Simulation summary

At the AM05 level, tetragonal TaNb2C2 (P4/mbm) shows a ΔH_f of -0.3 eV/atom.

At the GAM level, tetragonal Zr2CoRh (P4/mmm) shows a ΔH_f of -0.4 eV/atom.

At the rev-vdW-DF2 level, Zr2TaRu6Al3 (Cmmm) (remark: doubtful: it includes the strain energy of another functional's geometry) shows a ΔH_f of -0.6 eV/atom.

At the DFT-PBEsol level, cubic ScPdPtZn (F-43m) shows a ΔH_f of -0.9 eV/atom.

According to DFT (LDA), tetragonal ZnCdGeSe4 (I-4) has a ΔH_f of -0.4 eV/atom.

According to hybrid DFT (HSE06), Cd2HgS2Te (Imm2) has a ΔH_f of -0.6 eV/atom.

According to r²SCAN+D3(BJ), trigonal CdZn2Te3 (P31m) has a ΔH_f of -0.5 eV/atom.

At the rMS-RPBEl level, tetragonal LaCoNiAs2 (I-4m2) (remark: doubtful: it relaxed to a cell whose proportions differ from the given one's by over 8%) shows a ΔH_f of -0.8 eV/atom.

According to PBEsol+SOC, trigonal Ti3MoC2As2 (P3m1) (remark: doubtful: it includes the strain energy of another functional's geometry) has a ΔH_f of -0.8 eV/atom.

According to hybrid DFT (HSE06), orthorhombic Ti5Sn (Cmmm) has a ΔH_f of -0.2 eV/atom.

At the AM05 level, orthorhombic RbBeBr2Cl (Cmc21) (remark: doubtful: it includes the strain energy of another functional's geometry) shows a ΔH_f of -1.5 eV/atom.

According to hybrid DFT (HSE06), monoclinic Zn2ScPd2 (C2/m) has a ΔH_f of -0.8 eV/atom.

According to hybrid DFT (HSE06), hexagonal Sc4B2SbTe (P-6m2) (remark: doubtful: it includes the strain energy of another functional's geometry) has a ΔH_f of -0.6 eV/atom.

According to MACE-MPA-0 (machine-learned potential), tetragonal Ba3BeN2S (P4/mmm) has a ΔH_f of -0.9 eV/atom.

At the DFT-PBEsol level, rhombohedral Sr2BiI (R-3m) shows a ΔH_f of -1.3 eV/atom.

According to MACE-MPA-0 (machine-learned potential), HgPb3S3Se (R3m) has a ΔH_f of -0.4 eV/atom.

According to r²SCAN+SOC, orthorhombic ordered Ta0.5Nb0.5MoP2 (Amm2) has a ΔH_f of -0.9 eV/atom.

At the WC level, tetragonal TiIrAgAl6 (P4mm) (remark: doubtful: it includes the strain energy of another functional's geometry) shows a ΔH_f of -0.2 eV/atom.

At the optB88-vdW level, Pt5AlSi (P4/mmm) shows a ΔH_f of -0.6 eV/atom.

According to RPA@PBEsol, tetragonal ZrMoSi6 (P4/mmm) (remark: doubtful: it includes the strain energy of another functional's geometry) has a ΔH_f of 0.1 eV/atom.

According to hybrid DFT (HSE06), monoclinic Cu2HgGeS2Te2 (C2) has a ΔH_f of -0.3 eV/atom.

According to RPA@r²SCAN, trigonal Ba2H3Br (P-3m1) has a ΔH_f of -1.2 eV/atom.

At the DFT (r2SCAN) level, tetragonal Y2Ag3AuIn2 (P-4m2) shows a ΔH_f of -0.5 eV/atom.

According to DFT-PBEsol, trigonal Li3HfZr2Se6 (P-31m) has a ΔH_f of -1.4 eV/atom.

According to DFT (r2SCAN), Sc2SbSe (P-6m2) has a ΔH_f of -1.5 eV/atom.

According to DFT (r2SCAN), hexagonal CrRh2 (P63/mmc) has a ΔH_f of 0.0 eV/atom.

According to DFT-PBEsol, monoclinic aluminum antimonate (AlSbO4) (P2/c) has a ΔH_f of -2.1 eV/atom.

At the MS2 level, cubic Ti3Sn (Pm-3n) (remark: doubtful: it includes the strain energy of another functional's geometry) shows a ΔH_f of -0.4 eV/atom.

At the PET-MAD-S 1.6 (machine-learned potential) level, RaNaSF (P4/nmm) shows a ΔH_f of -2.6 eV/atom.

At the DFT (r2SCAN) level, orthorhombic ScPdGa (Cmcm) shows a ΔH_f of -0.8 eV/atom.

At the r²SCAN+D3(BJ) level, monoclinic GaAl4BAs6 (Cm) shows a ΔH_f of -0.4 eV/atom.

According to DFT (r2SCAN), Hf2Mo2CN3 (P4/mmm) has a ΔH_f of -0.9 eV/atom.